Simulation summary

r2SCAN predicts that NaCdF3 (R3c, #161) has an average volume per atom of 14 Å3/atom.

r2SCAN gives LiTaB4 (P6/mmm, #191) a frequency of the lowest-lying optic mode at the zone centre of 249 cm^-1 and a highest zone-centre vibrational wavenumber excluding the longitudinal-optical (LO) shift of 895 cm^-1.

r2SCAN+U gives Li2NiCrO4 (P2/m) a maximum magnetic moment on an individual atom of 2.11 μB, a net magnetization of 0.68 T, an abs((N_↑ − N_↓)/(N_↑ + N_↓)) at EF of 100 % and an energy of the lowest non-ferromagnetic order relative to the ferromagnetic state of 7 meV per magnetic atom.

r2SCAN with independent particles and HSE06's gap, where absorption reaches 1 per μm predicts that CaZn2P2 (P-3m1, #164) (gap: HSE06, wavelength: 589, thickness: 500) (remark: by direct transitions alone, 1.10 eV above the indirect gap) has an optical absorption edge taken at α = 1 μm⁻¹ of 2.62 eV.

r2SCAN predicts that orthorhombic TlF (Pbcm, #57) has a high-frequency relative permittivity of 4.45.

DD-r2SCANH with spin-orbit coupling predicts that CaTeO3 (Pnma, #62) has a calculated energy gap of 5.8 eV.

r2SCAN+rVV10 predicts that NaAgO (I4/mmm, #139) has a formation energy from the elements of -0.9 eV/atom.

PBEsol predicts that Sc3InO (Pm-3m, #221) has an average volume per atom of 17 Å3/atom.

HSE06 predicts that GaOF (Pmn21, #31) has a calculated energy gap of 3.9 eV.

r2SCAN, for the best-conducting or the mean polarisation gives NaBaNiGa (Cmcm, #63) (wavelength: 633, thickness: 10) a lowest plasmon energy ħω_p (highest-conductivity or averaged polarization) of 6.02 eV.

r2SCAN+rVV10 predicts that LaSeBr (Pca21, #29) has a formation energy from the elements of -2.3 eV/atom.

r2SCAN+D4 predicts that HgNbVO6 (C2/m, #12) has a magnetic moment of 0.0 μB/atom.

DD-RSH-CAM with spin-orbit coupling predicts that RbSeH (P4/nmm, #129) has a calculated energy gap of 4.5 eV.

r2SCAN+rVV10 gives Li3BaCd2P3 (R3m, #160) a magnetic moment of 0.0 μB/atom.

r2SCAN+rVV10 predicts that Na4Hf3Se14 (C2/c) has a calculated energy gap of 1.6 eV.

an optimally tuned hybrid (PBE-based, with a spin-orbit correction) predicts that matlockite PbClF has a calculated difference between the minimum direct gap and the fundamental gap with the optimally tuned hybrid functional of 0.09 eV.

GW (G0W0 from r2SCAN) predicts that TeOF2 (Cmcm) (start: r²SCAN) has a calculated energy gap of 5.5 eV.

PBEsol, at 300 K with vibrations gives Ni3Si7P10 (C2, #5) an atomic volume at room temperature with phonon contributions (PBEsol) of 17.19 Å3/atom.

r2SCAN predicts that Tl2DyCuTe3 (R3m, #160) has a mass density of 7.58 g/cm³ and an E_hull (compound itself excluded from the hull) of 15 meV atom⁻¹.

r2SCAN, for the best-conducting or the mean polarisation gives LuPt2In (Fm-3m) (remark: above a zero of ε1 at 2.78 eV that is too damped to count) a lowest plasmon energy ħω_p (highest-conductivity or averaged polarization) of 12.78 eV.

r2SCAN, of the electrons alone, at long wavelengths gives ZnIn2SnTe4 (P3m1, #156) a birefringence Δn of 0.188 and an index of refraction (n) of 3.500.

r2SCAN+rVV10 predicts that BaPtZn4 (P-6m2, #187) has a hyperbolic bandwidth of 0.00 eV, a chroma in the L*a*b* color space of 11, a CIELAB lightness of 86, a CIELAB a* of 0.00, a CIELAB yellow-blue coordinate b* of 11 and a lowest plasma energy ħω_p over all polarisations of 3.95 eV.

PBEsol with the coupling to phonons gives AcPbBi2 (P4/mmm, #123) an electronic heat capacity coefficient γel of 10.58 mJ/(mol K²).

r2SCAN+D4 predicts that 1T-ZrS2 (P-3m1) has an electron effective mass for density of states calculations of 2.17 m0, a minimum interband spacing to the next-higher band over near-edge electron states of 2.11 eV, an effective electron mass mn* in the direction of lowest mass of 0.56 m0, a maximum directional electron effective mass of 2.16 m0, a splitting between the lowest and next conduction bands at the conduction band minimum of 2.31 eV and a density of states effective mass of holes mdh of 3.28 m0.